Calculated properties

## Ti2IrNiGe2 [Pmn2_1]
PET-OMat-S (machine-learned potential) results
volume: 14.8 Å³ per atom

## TiGe2O6 [C2]
CHGNet 0.3.0 (machine-learned potential) results
volume: 16.2 Å³ per atom

## chalcopyrite cadmium silicon arsenide
WC results
volume: 24.2 Å³ per atom

## B12AsP [R3m]
PET-OMat-S (machine-learned potential) results
volume: 9.0 Å³ per atom